r2SCAN gives Cu₆TaNbSe₈ in F4̄3m an average on-site force constant of Cu of 75 N/m, an average on-site force constant of Ta of 365 N/m, an average on-site force constant of Nb of 351 N/m and an average on-site force constant of Se of 148 N/m.
r2SCAN+U predicts that MnNb₂O₆ in Pbcn has a phonon cutoff frequency of 864 cm-1, a mean phonon frequency of 368 cm-1, a Debye temperature from the mean phonon frequency of 706 K, a widest phononic band gap of 0 cm-1, a phonon zero-point energy E_ZP of 68.5 meV/atom and a specific heat at constant volume at 298 K of 0.505 J/(g K).
r2SCAN+U and HSE06 predicts that Fe2O3 in Pna21 has an effective e_33 along the optimum direction of 0.68 C/m2, a maximum longitudinal piezoelectric coefficient d_33* of 5.0 pC/N, a maximum shear piezoelectric coefficient d of 9.3 pC/N, an absolute value of the hydrostatic piezoelectric charge coefficient of 0.8 pC/N, an effective g_33 along the optimum direction of 28.2 mV m/N and a max. coupling kt² of 1.1 %.
r2SCAN+rVV10 gives Ba₂GeP₂ in P2₁/c an rms displacement u_rms of P along [100] at T = 298 K of 0.103 Å, a root mean square displacement (RMSD) of P along the crystallographic b axis at 298 K of 0.111 Å and a √⟨u_c²⟩ of P at 298 K of 0.099 Å.